DFT results

PET-OMAD-S (machine-learned potential) run on HfAg intermetallic [Pmma, #51] finished: bulk modulus B0 = 121 GPa
PBEsol run on Cr2SnGe3 [Amm2] (remark: doubtful: it relaxed to a cell whose proportions differ from the given one's by over 8%) finished: bulk modulus B0 = 142 GPa
PBEsol run on Sr2AuAs (strontium gold arsenide) [R-3m, #166] finished: bulk modulus B0 = 31 GPa
SevenNet-0 (machine-learned potential) run on Ca3Al2GaSi2TaO14 [C2] finished: bulk modulus B0 = 98 GPa
PET-OMAD-S (machine-learned potential) run on ordered Ga0.375Al0.625 [Cmmm, #65] finished: bulk modulus B0 = 70 GPa
PET-OMat-S (machine-learned potential) run on Cu2HgGeSTe2Se [Cm] finished: bulk modulus B0 = 50 GPa
PBEsol run on Au2As [Fm-3m] finished: bulk modulus B0 = 114 GPa
MACE-MPA-0 (machine-learned potential) run on Rb4HgP2 (rubidium mercury phosphide) [R-3m, #166] finished: bulk modulus B0 = 14 GPa
PET-OMAD-S (machine-learned potential) run on chalcopyrite GaCuS2 finished: bulk modulus B0 = 83 GPa; vs measured: bulk modulus = 96 GPa (chalcopyrite)
MACE-MPA-0 (machine-learned potential) run on InLuSi2O7 [C2, #5] finished: bulk modulus B0 = 147 GPa
PET-MAD-S 1.6 (machine-learned potential) run on Ba3MgN (barium magnesium nitride) [Pm-3m, #221] finished: bulk modulus B0 = 30 GPa
PET-MAD-S 1.6 (machine-learned potential) run on LaCuSn intermetallic [P63mc, #186] (remark: doubtful: it relaxed to a cell whose proportions differ from the given one's by over 8%) finished: bulk modulus B0 = 65 GPa